Simulation summary

Crystal, Space group, Case, Method, Remark, Result
the gas-phase dissociative ionization e⁻ + NtBu → (CH3)2CN + CH3⁺ + 2 e⁻, -, parent molecule: tert-butylnitrene, CCSD(T)//ωB97X-D3(BJ), not checked against measurements, thermochemical threshold energy at 0 K 10.57 eV
2H-WSe2, #194, lithium replacing tungsten, G₀W₀@r2SCAN + r2SCAN+rVV10 relaxation energies, a lower state may be missing; not converged with the cell's size; not checked against measurements, transition level above valence band (-1/-2) 0.97 eV
rutile TiO2 with 2 Bi for Ti and 1 O vacancy in 16 formula units, -, "lowest arrangement found, stress-free, space group Cm, the ideal rutile cell's axes a ≤ b", DFT (PBEsol), not checked against measurements; the rutile cell can't hold a distortion that may lower it, lattice constant a 4.635 Å; lattice constant b 4.635 Å; lattice constant c 3.026 Å; volume per formula unit 32.50 Å³; largest deviation of a cell angle from 90° 0.4 degrees
NbI5 + HCl → NbClI4 + HI (gas-phase protonolysis), -, -, ωB97X-D3(BJ), -, Nb-Cl distance (new bond in the first product) 2.30 Å; Nb-Cl Mayer bond order (new bond in the first product) 1.17; Hirshfeld charge on the Nb in the first product 0.51 e; H-I distance (new bond in the second product) 1.61 Å; H-I Mayer bond order (new bond in the second product) 0.99
Al3V(211), #139, "outer planes as cut: Al/V/Al/Al at depths of 0.0/0.4/0.8/1.2 Å, axes: 3.8 × 3.8 × 8.3 Å", optB88-vdW//rev-vdW-DF2, not checked against measurements, surface energy (at mid-range chemical potentials) 2.06 J/m²
neutral Cd atom interacting with a neutral Pt atom in vacuum, -, "lowest electronic state found, head-on collision, vs. center-of-mass energy", scalar-relativistic MP2, not checked against measurements, distance of closest approach (at 300 eV) 0.996 Å
SiH2Cl on the Ni/Si-terminated (111) surface of NiSi at an initial CH2CHCH2 coverage of 1.7 nm⁻², -, simulation cell of 1.16 nm² in the surface plane, rev-vdW-DF2, this method missed its lab check on clean surfaces, "formation energy (against SiH4(g), HCl(g) and H2(g)) -1.79 eV; change in adsorption energy from the clean surface (positive if weaker) -0.02 eV"
wurtzite ZnO, P63mc, "Pd on Zn's site, net spin 2 μB at charge 0 and 1 μB at charge -1", HISS + one-dimensional multiphonon theory with HSE06 coupling, "such values missed their lab check badly, and real capture can be far faster", direct multiphonon capture cross-section at 300 K (electron capture at charge 0) 5.5e-16 cm²
Si-C bond-breaking step in wet etching of low-k SiCOH (modeled by the Si(OH)3-CH3 cluster) by HF in water, -, "3 further explicit waters, etchant at 1 mol/L, a second alternative to the lowest path found, dissociative path", ωB97M-V/C-PCM//B3LYP-D4, "this method missed its lab check; rough, as a constrained structure stands in for a saddle", Gibbs energy barrier at 25 °C (largest rise from the reactants or any minimum reached first) 187.9 kJ/mol
surface reaction SiH2F* → SiH2* + F* on the Si-terminated PtSi(011) surface (axes b < a < c), -, -, optB88-vdW//rev-vdW-DF2, not checked against measurements, reaction energy (each species adsorbed separately) -0.29 eV
the reaction C2H4* → 2 CH2* on Si-terminated NiSi2(111), -, -, rev-vdW-DF2, not checked against measurements, reaction energy (each species adsorbed separately) 0.92 eV
"yttrium-substituted ZrO2 in the polar oIII phase (Pca2_1, 12.5 cat.% dopant aggregated on neighboring cation sites, compensated by V_O on 3.12% of the O sublattice)", -, "zero stress, Zr28Y4O62 supercell, single domain, axis 1 ∥ long axis, axis 3 ∥ P (fluorite reference)", DFT-LDA, not checked against measurements; the polar phase is strongly distorted, elastic constant C44 67 GPa; elastic constant C55 65 GPa; elastic constant C66 91 GPa